We ran r²SCAN+rVV10 shifted to the HSE06 gap on C17H11LaO11 in P-1 and found that its onset of direct absorption at 1 per μm is 4.12 eV, its theoretical onset above band gap is 0.04 eV, its onset of direct absorption at 10 per μm is 4.23 eV, its direct absorption at 589 nm is 0.00 per μm and its efficiency of an ideal solar cell 0.5 μm thick by direct absorption is 0.0 %.
We ran r²SCAN shifted to the HSE06 gap on Mg2Li3SbO6 in C2/m and found that its onset of direct absorption at 1 per μm is 5.85 eV, its theoretical onset above band gap is 0.15 eV, its onset of direct absorption at 10 per μm is 6.20 eV, its direct absorption at 589 nm is 0.00 per μm and its efficiency of an ideal solar cell 0.5 μm thick by direct absorption is 0.0 %.
We ran r²SCAN+U shifted to the HSE06 gap on SrMgMnP2O8 in P-1 and found that its onset of direct absorption at 1 per μm is 6.41 eV, its theoretical onset above band gap is 1.16 eV, its onset of direct absorption at 10 per μm is 7.63 eV, its direct absorption at 589 nm is 0.00 per μm and its efficiency of an ideal solar cell 0.5 μm thick by direct absorption is 0.0 %.
When UInCl5 in C2/c is calculated with r²SCAN+U shifted to the HSE06 gap, the onset of direct absorption at 1 per μm is 3.28 eV, the theoretical onset above band gap is 0.34 eV, the onset of direct absorption at 10 per μm is 3.70 eV, the direct absorption at 589 nm is 0.00 per μm and the efficiency of an ideal solar cell 0.5 μm thick by direct absorption is 2.9 %.
We ran r²SCAN+rVV10 shifted to the HSE06 gap on Cs2PdBr2F2 in Pmm2 and found that its onset of direct absorption at 1 per μm is 3.33 eV, its theoretical onset above band gap is 0.36 eV, its onset of direct absorption at 10 per μm is 4.36 eV, its direct absorption at 589 nm is 0.00 per μm and its efficiency of an ideal solar cell 0.5 μm thick by direct absorption is 1.8 %.
When BiDyNa2S4 in P2/m is calculated with r²SCAN shifted to the HSE06 gap (remark: 4f levels left out), the onset of direct absorption at 1 per μm is 3.05 eV, the theoretical onset above band gap is 0.32 eV, the onset of direct absorption at 10 per μm is 3.60 eV, the direct absorption at 589 nm is 0.00 per μm and the efficiency of an ideal solar cell 0.5 μm thick by direct absorption is 4.0 %.
We ran r²SCAN shifted to the HSE06 gap on BaCu2F8 in P-1 and found that its onset of direct absorption at 1 per μm is 3.27 eV, its theoretical onset above band gap is 0.35 eV, its onset of direct absorption at 10 per μm is 3.97 eV, its direct absorption at 589 nm is 0.00 per μm and its efficiency of an ideal solar cell 0.5 μm thick by direct absorption is 2.5 %.
We ran r²SCAN shifted to the HSE06 gap on SnMnLi2S4 in Pc and found that its onset of direct absorption at 1 per μm is 3.22 eV, its theoretical onset above band gap is 0.04 eV, its onset of direct absorption at 10 per μm is 3.55 eV, its direct absorption at 589 nm is 0.00 per μm and its efficiency of an ideal solar cell 0.5 μm thick by direct absorption is 2.7 %.